Calculated properties

With DFT-HSE06, we obtain for the tantalum–strontium complex (TaHf–SrHf) in o-hafnia (space group Pca2₁) (charge 0, spin 1/2, about C1 symmetry, nucleus: Ta with 7 O at 1.85 to 2.27 Å, part of the defect, 3.71 Å from the atom with the most spin) (remark: transition-metal guests' couplings missed their lab check; this charge is never the stable one; the electron may be partly the host's own; the isotropic part lacks core polarization; in a test radical the isotropic part was over 25% off the all-electron value) a tantalum-181 axial hyperfine constant (A∥ − a)/2 of 0.12 MHz.

With HSE06 on r2SCAN geometries, we obtain for an O atom (bonded to 1 In, 1 Ga and 1 Zn; 3.04 Å from the defect) at an O vacancy (charge 0; the missing O was bonded to 4 In; nearest metals In at 1.8 Å, In at 1.9 Å, In at 1.9 Å, In at 3.6 Å and In at 3.7 Å) in amorphous In-Ga-Zn oxide (In:Ga:Zn = 5:1:3) (remark: such values missed their lab check; a learned potential made the glass) a C_Q(¹⁷O) of -5.10 MHz.

Calculations on F on N's site with added H near the interface of Al2O3 on GaN(0001) (0.4 Å into the GaN from interface 1, the Ga face, (0001), of GaN against Al2O3) with DFT-HSE06 (remark: one site in one model; shallow levels aren't counted; includes a wider rearrangement of the stack) yield a q(EF = E_VBM), GaN of 3 e and a stable charge q at the GaN conduction-band edge Fermi level position of -1 e.

With DFT-HSE06, we obtain for a Si vacancy near the Al₂O₃/Si(001) interface (0.4 Å into the Si from interface 2, the lower (001) face of Si against Al2O3, at a site bonded to 2 O + 2 Si) (remark: one site in one model) a total spin magnetization in charge state 0 of 0.00 μ_B and a shortest O-Si distance across the vacancy in charge state 0 of 1.75 angstrom.

With HSE06 on r2SCAN geometries, we obtain for the recoil ejection of Si from the surface of SiO₂ α-cristobalite (101) surface with 4.9 Si–H/nm² (kick along the outward normal to the Si atom, which has 4 Si-O bonds to the surface and lies 2.36 Å below the highest atom, 1.63 nm² cell at 0 K) (remark: not checked against measurements) a single-point removal energy of neutral Si with no geometry optimization of 21.45 eV.

Calculations on the reaction HOCl + SiH(GeH₃)₃ → HCl + Si(OH)(GeH₃)₃ in aqueous solution (undissociated molecules at 1 mol/L in pure water, no explicit solvent) with ωB97M-V/C-PCM//B3LYP-D4 (remark: checked against only a few measurements) yield a Gibbs free energy of reaction at 25 °C of -312.5 kJ/mol.

Calculations on an C interstitial at the Σ11 (113)/[11̄0] symmetric tilt GB in CoSi₂ (fluorite structure) (one solute atom per 0.94 nm²) with RPBE (remark: not checked against measurements; it's nearly two separate defects in one place) yield a segregation energy from its most stable form, which pushes one Co off its site into an interstice, in bulk CoSi2 (negative if bound) (most stable site) of -0.92 eV.

With DFT-r2SCAN, we obtain for an O atom (of a hydroxyl; neighbours In at 2.09 Å (which has 7 O), In at 2.19 Å (6 O), In at 2.36 Å (6 O); H at 1.006 Å; 1.01 Å from the defect) at interstitial H (charge +1; as a hydroxyl; nearest metals In at 2.3 Å, In at 2.5 Å, In at 2.8 Å, In at 2.8 Å and In at 2.8 Å) in a-InGaO (In:Ga = 2:1) (remark: such values missed their lab check; a learned potential made the glass) a C_Q(¹⁷O) of -4.42 MHz and a ηQ of 0.73.

With DFT-PBEsol, we obtain for a strontium-on-gallium substitution (SrGa) in beta-gallium(III) oxide (space group C2/m) (octahedral Ga site, charge -1) a smallest eigenvalue of the on-site force-constant matrix of Sr of 10.5 eV/Å², a Sr self-force constant in the principal direction of intermediate stiffness of 15.4 eV/Å² and a maximum principal value of the onsite force-constant tensor Φii of the strontium atom of 18.0 eV/Å².

Calculations on the gas-phase conversion of Ga(CH₃O)(CH₃)₂ to Ga(CH₃O)₂(CH₃) via protonolysis by CH₃OH with release of CH₄ with ωB97M-V//ωB97X-D3(BJ) yield an enthalpy of reaction at 298 K of -71.5 kJ/mol, a reaction free energy ΔG at 100 °C and 1 bar of -61.2 kJ/mol, a reaction free energy ΔG at 200 °C and 1 bar of -57.9 kJ/mol, a reaction free energy ΔG at 300 °C and 1 bar of -54.4 kJ/mol and a reaction free energy ΔG at 400 °C and 1 bar of -50.8 kJ/mol.

With HISS, we obtain for Cu on Mg's site in MgO (space group Fm-3m) (net spin 1 μB at charge 0 and 0 μB at charge -1) a ΔQ in the one-dimensional configuration coordinate diagram (0/-1) of 1.49 amu^½ Å and a maximum atomic displacement between charge states 0 and -1 of 0.19 angstrom.

Calculations on an S vacancy with added H near the interface of amorphous HfO2 on monolayer MoS2 (1.5 Å into the monolayer MoS2 from interface 1) with HSE06+D3(BJ) (remark: one site in one model; the passivant doesn't stay bonded at the defect; a broken-symmetry spin state; its depth differs with its charge) yield a total spin magnetization in charge state 0 of 1 μ_B, a shortest bond distance from the H atom, to a neighbouring O, charge state 0 of 0.969 angstrom, a net atomic charge on the H atom from IAO population analysis, charge state 0 of 0.35 e and a largest Hirshfeld-projected spin on any one atom, an Mo atom, charge state 0 of 0.64 μ_B.

Calculations on initially bare Nb(110), after adsorbing 4.3 Br per nm² (0.92 nm² cell) with rev-vdW-DF2//r2SCAN+rVV10 (remark: r2SCAN+rVV10 missed its lab check on level shifts) yield a WF of 4.29 eV and a ΔΦ relative to the unmodified surface of -0.43 eV.

Calculations on the etch step (*Si)Si(OH)3 + H2O(g) + NH3(g) → *SiH + NH3(g) + Si(OH)4(g) (H2O breaking the last Si-Si back bond, with NH3 as the proton's relay; once the site has reacted with 2 H2O) on H-covered Si(110) with one adatom bound to each topmost Si (1.25 nm² cell) with r2SCAN+rVV10 (remark: this method missed its lab check on barriers; a higher saddle may lie on the way; may include the relief of strain in an etched pit; the saddle covers only a later part of the step; the saddle covers only part of the step) yield a reverse barrier height measured from the adsorbed product state of 2.23 eV.

Calculations on Ru(PF₃)₅(ads) → Ru(PF₃)₄(ads) + PF₃(ads) on I-covered Ru(0001), initial I coverage 2.5 atoms nm⁻² (1.59 nm² cell) with harmonic transition-state theory on rev-vdW-DF2 (remark: this method missed its lab check on clean surfaces' barriers; an adsorbed state may be short-lived; the layer rearranges into a lower form than its reference; the layer has a lower arrangement that the search missed; the search may have missed a lower arrangement of the layer; the saddle is mainly another motion than the bond's breaking; further bonds break past the saddle) yield a 300 °C reverse rate constant per site at unit coverages, log10(k/s⁻¹) of -18.6.

Calculations on an O atom (bonded to 1 Ga and 3 Zn; 3.11 Å from the defect) at interstitial H (charge +1; as a hydroxyl; nearest metals Ga at 2.4 Å, Zn at 2.5 Å, Zn at 2.5 Å, Zn at 2.7 Å and Zn at 2.7 Å) in a-GaZnO (Ga:Zn = 1:2) with HSE06 on r2SCAN geometries (remark: such values missed their lab check; a learned potential made the glass; includes a lasting rearrangement of the glass) yield a C_Q(¹⁷O) of -3.12 MHz.